First-principles data

ωB97M-V/SMD//B3LYP-D4 predicts that the second transition state in the aqueous cleavage of the Si-O bond of Si(OH)2(O⁻)-OSiH3 (a cluster model of SiO2 in an alkali) by acid hydrolysis with H3O⁺ (3 further explicit waters, etchant at 1 mol/L, associative path; at this point: 2 H transfers) has a WBI of the Si–O bond to the leaving group of 0.56, a charge of the central Si in Knizia's intrinsic atomic orbital scheme of 1.86 e and an IAO charge q(O) of the leaving atom of -1.04 e. ωB97M-V/SMD//B3LYP-D4 gives the second transition state in the aqueous cleavage of the Si-O bond of Si(OSiH3)2(OH)-OSiH3 (a cluster model of SiO2) by water (helped by ethylenediamine) (3 further explicit waters, etchant at 1 mol/L, associative path; at this point: H transfer) a WBI of the Si–O bond to the leaving group of 0.53, a charge of the central Si in Knizia's intrinsic atomic orbital scheme of 1.84 e and an IAO charge q(O) of the leaving atom of -1.02 e. ωB97M-V/SMD//B3LYP-D4 predicts that the third transition state in the aqueous cleavage of the Si-O bond of Si(OH)2-O in the ring Si(OH)2O(SiH2O)2 (a cluster model of strained SiO2) by water (3 further explicit waters, in pure water, associative path; at this point: Si-O breaks and H transfer) has a WBI of the Si–O bond to the leaving group of 0.38, a charge of the central Si in Knizia's intrinsic atomic orbital scheme of 1.88 e and an IAO charge q(O) of the leaving atom of -0.91 e. ωB97M-V/SMD//B3LYP-D4 gives the first transition state in the aqueous cleavage of the Si-O bond of Si(OH)3-OAl(OH)2(H2O) (a cluster model of a silicate of Al) by HF2⁻ (3 further explicit waters, etchant at 1 mol/L, associative path; at this point: Si-F forms and H transfer) a WBI of the Si–O bond to the leaving group of 0.77, a charge of the central Si in Knizia's intrinsic atomic orbital scheme of 1.91 e, an IAO charge q(O) of the leaving atom of -1.07 e and a Si-F Wiberg bond order (forming bond) of 0.22. ωB97M-V/SMD//B3LYP-D4 predicts that the intermediate in the aqueous cleavage of the Si-O bond of SiH2(SiH3)-OH (a cluster model of silicon) by H3PO4 (3 further explicit waters, etchant at 1 mol/L, associative path; at this point: adduct) (remark: a structure keeps a stray imaginary mode) has a WBI of the Si–O bond to the leaving group of 0.16, a charge of the central Si in Knizia's intrinsic atomic orbital scheme of 0.81 e and an IAO charge q(O) of the leaving atom of -0.76 e. ωB97M-V/SMD//B3LYP-D4 gives the fifth intermediate in the aqueous cleavage of the Si-O bond of Si(NH2)2(OH)-OSiH3 (a cluster model of silicon oxynitride) by water (helped by H3PO4) (3 further explicit waters, etchant at 1 mol/L, associative path; at this point: adduct) a WBI of the Si–O bond to the leaving group of 0.69, a charge of the central Si in Knizia's intrinsic atomic orbital scheme of 1.85 e and an IAO charge q(O) of the leaving atom of -1.02 e. ωB97M-V/SMD//B3LYP-D4 gives the second transition state in the aqueous cleavage of the Si-O bond of SiH(OSiH3)2-OSiH3 (a cluster model of hydrogen silsesquioxane) by F⁻ (3 further explicit waters, etchant at 1 mol/L, associative path; at this point: Si-O breaks) a WBI of the Si–O bond to the leaving group of 0.14, a charge of the central Si in Knizia's intrinsic atomic orbital scheme of 1.71 e and an IAO charge q(O) of the leaving atom of -1.04 e. ωB97M-V/SMD//B3LYP-D4 predicts that the third transition state in the aqueous cleavage of the Si-O bond of SiF3-OSO2OH (a cluster model of SiO2 in sulfuric acid) by HF2⁻ (3 further explicit waters, etchant at 1 mol/L, associative path; at this point: Si-O breaks and 2 H transfers) has a WBI of the Si–O bond to the leaving group of 0.05, a charge of the central Si in Knizia's intrinsic atomic orbital scheme of 2.07 e and an IAO charge q(O) of the leaving atom of -1.02 e. ωB97M-V/SMD//B3LYP-D4 predicts that the intermediate in the aqueous cleavage of the Si-O bond of Si(OH)2-O in the ring Si(OH)2O(Si(OH)2O)3 (a cluster model of SiO2) by OH⁻ (3 further explicit waters, etchant at 1 mol/L, associative path; at this point: adduct) has a WBI of the Si–O bond to the leaving group of 0.64, a charge of the central Si in Knizia's intrinsic atomic orbital scheme of 1.87 e and an IAO charge q(O) of the leaving atom of -1.02 e. ωB97M-V/SMD//B3LYP-D4 gives the Si(OSiH$_{3}$)$_{3}$-OH cluster model of SiO$_{2}$ at the second transition state of H$_{3}$PO$_{4}$-mediated Si–O bond hydrolysis in water (3 further explicit waters, etchant at 1 mol/L, associative path; at this point: Si-O breaks) a WBI of the Si–O bond to the leaving group of 0.20, a charge of the central Si in Knizia's intrinsic atomic orbital scheme of 1.90 e and an IAO charge q(O) of the leaving atom of -0.72 e. ωB97M-V/SMD//B3LYP-D4 gives the second intermediate in the aqueous cleavage of the Si-O bond of Si(OH)3-OTi(OH)3 (a cluster model of a silicate of Ti) by HF (3 further explicit waters, etchant at 1 mol/L, associative path; at this point: adduct) a WBI of the Si–O bond to the leaving group of 0.41, a charge of the central Si in Knizia's intrinsic atomic orbital scheme of 1.92 e, an IAO charge q(O) of the leaving atom of -0.80 e and a Wiberg bond order of the new Si–F bond of 0.50. ωB97M-V/SMD//B3LYP-D4 gives the first transition state in the aqueous cleavage of the Si-O bond of Si(OSi(OH)3)2(OH)-OSi(OH)3 (a cluster model of SiO2) by F⁻ (3 further explicit waters, etchant at 1 mol/L, associative path; at this point: Si-F forms) a WBI of the Si–O bond to the leaving group of 0.68, a charge of the central Si in Knizia's intrinsic atomic orbital scheme of 1.92 e, an IAO charge q(O) of the leaving atom of -1.01 e and a Si-F Wiberg bond order (forming bond) of 0.24. ωB97M-V/SMD//B3LYP-D4 gives the second transition state in the aqueous cleavage of the Si-O bond of SiF3-OSiH3 (a cluster model of SiO2) by H2F3⁻ (3 further explicit waters, etchant at 1 mol/L, associative path; at this point: Si-F forms and 3 H transfers) a WBI of the Si–O bond to the leaving group of 0.62, a charge of the central Si in Knizia's intrinsic atomic orbital scheme of 2.03 e, an IAO charge q(O) of the leaving atom of -1.00 e and a Si-F Wiberg bond order (forming bond) of 0.08. ωB97M-V/SMD//B3LYP-D4 predicts that the second intermediate of Si-O bond breaking in the aqueous etching of SiO$_{2}$ by HF (modeled with the Si(OSiH$_{3}$)F$_{2}$-OSiH$_{3}$ cluster) (2 further explicit waters, etchant at 1 mol/L, associative path; at this point: adduct) has a WBI of the Si–O bond to the leaving group of 0.43, a charge of the central Si in Knizia's intrinsic atomic orbital scheme of 2.03 e and an IAO charge q(O) of the leaving atom of -0.86 e. ωB97M-V/SMD//B3LYP-D4 gives the first transition state in the aqueous cleavage of the Si-O bond of Si(OH)2-O in the ring Si(OH)2O(Si(OH)2O)2 (a cluster model of strained SiO2) by acid hydrolysis with H3O⁺ (3 further explicit waters, etchant at 1 mol/L, associative path; at this point: Si-O forms) a WBI of the Si–O bond to the leaving group of 0.65, a charge of the central Si in Knizia's intrinsic atomic orbital scheme of 1.92 e, an IAO charge q(O) of the leaving atom of -1.03 e and a Si-O Wiberg bond order (forming bond) of 0.22. ωB97M-V/SMD//B3LYP-D4 gives the first intermediate in the aqueous cleavage of the Si-O bond of Si(OH)3-OSiH3 (a cluster model of SiO2) by HF with H3PO4 (3 further explicit waters, etchant at 1 mol/L, its parts already together, associative path; at this point: adduct) a WBI of the Si–O bond to the leaving group of 0.50, a charge of the central Si in Knizia's intrinsic atomic orbital scheme of 1.91 e, an IAO charge q(O) of the leaving atom of -1.00 e and a Wiberg bond order of the new Si–F bond of 0.50. ωB97M-V/SMD//B3LYP-D4 predicts that the second intermediate in the aqueous cleavage of the Si-O bond of Si(OH)2F-OSiH3 (a cluster model of SiO2) by HF with HCl (3 further explicit waters, etchant at 1 mol/L, its parts already together, associative path; at this point: adduct) has a WBI of the Si–O bond to the leaving group of 0.41, a charge of the central Si in Knizia's intrinsic atomic orbital scheme of 1.99 e and an IAO charge q(O) of the leaving atom of -0.86 e. ωB97M-V/SMD//B3LYP-D4 predicts that the 2nd TS of Si-O scission in SiO$_{2}$ wet etching (etchant HF, water solvent, cluster model Si(OH)$_{3}$-OSiH$_{3}$) (1 further explicit water, etchant at 1 mol/L, associative path; at this point: 2 H transfers) has a WBI of the Si–O bond to the leaving group of 0.52, a charge of the central Si in Knizia's intrinsic atomic orbital scheme of 1.92 e and an IAO charge q(O) of the leaving atom of -1.02 e. ωB97M-V/SMD//B3LYP-D4 predicts that the second transition state for Si–O bond breaking in SiO$_{2}$ wet etching by aqueous HF with H$_{3}$O⁺ (cluster model Si(OSiH$_{3}$)(OH)$_{2}$-OH) (3 further explicit waters, etchant at 1 mol/L, its parts already together, associative path; at this point: Si-O breaks) has a WBI of the Si–O bond to the leaving group of 0.20, a charge of the central Si in Knizia's intrinsic atomic orbital scheme of 1.97 e and an IAO charge q(O) of the leaving atom of -0.75 e. ωB97M-V/SMD//B3LYP-D4 predicts that the second intermediate in the aqueous cleavage of the Si-O bond of Si(OSiH3)(OH)F-OSiH3 (a cluster model of SiO2) by water (helped by H3PO4) (3 further explicit waters, etchant at 1 mol/L, associative path; at this point: adduct) has a WBI of the Si–O bond to the leaving group of 0.50, a charge of the central Si in Knizia's intrinsic atomic orbital scheme of 1.91 e and an IAO charge q(O) of the leaving atom of -0.99 e. ωB97M-V/SMD//B3LYP-D4 gives the first transition state in the aqueous cleavage of the Si-O bond of Si(CH2SiH3)(OH)2-OSiH3 (a cluster model of a low-k film or a silane's monolayer) by HF with H3O⁺ (3 further explicit waters, etchant at 1 mol/L, its parts already together, associative path; at this point: Si-F forms and 3 H transfers) a WBI of the Si–O bond to the leaving group of 0.74, a charge of the central Si in Knizia's intrinsic atomic orbital scheme of 1.81 e, an IAO charge q(O) of the leaving atom of -1.01 e and a Si-F Wiberg bond order (forming bond) of 0.21. ωB97M-V/SMD//B3LYP-D4 gives the fourth intermediate in the aqueous cleavage of the Si-O bond of Si(NH2)2(OH)-OSiH3 (a cluster model of silicon oxynitride) by acid hydrolysis with H3O⁺ (3 further explicit waters, etchant at 1 mol/L, associative path; at this point: adduct) a WBI of the Si–O bond to the leaving group of 0.60, a charge of the central Si in Knizia's intrinsic atomic orbital scheme of 1.80 e and an IAO charge q(O) of the leaving atom of -1.03 e. ωB97M-V/SMD//B3LYP-D4 gives the intermediate in the aqueous cleavage of the Si-O bond of Si(CH3)(OH)2-OSiH3 (a cluster model of a low-k organosilicate) by water (helped by NH3) (3 further explicit waters, etchant at 1 mol/L, associative path; at this point: adduct) a WBI of the Si–O bond to the leaving group of 0.46, a charge of the central Si in Knizia's intrinsic atomic orbital scheme of 1.76 e and an IAO charge q(O) of the leaving atom of -1.02 e. ωB97M-V/SMD//B3LYP-D4 gives the first transition state in the aqueous cleavage of the Si-O bond of Si(OH)-O at a corner of the cage Si4O6, whose other corners bear H (a cluster model of SiO2) by F⁻ (3 further explicit waters, etchant at 1 mol/L, associative path; at this point: Si-F forms) a WBI of the Si–O bond to the leaving group of 0.68, a charge of the central Si in Knizia's intrinsic atomic orbital scheme of 1.91 e, an IAO charge q(O) of the leaving atom of -1.01 e and a Si-F Wiberg bond order (forming bond) of 0.14.